1. Ga2 Rh2 Y1(100) (P4/nmm, #129), t_film = 4.2 Å: PBEsol (remark: doubtful) mean density of states in a window of roughly ±0.2 eV centred on E_F 0.516 states/eV per atom
2. F6 K2 Mn1 (Fm-3m, #225), Sr_K, site fraction 1/8: r2SCAN+rVV10 net magnetic moment of the simulation cell (spin only) 13 Bohr magnetons, max. atomic spin moment m_s 2.810 Bohr magnetons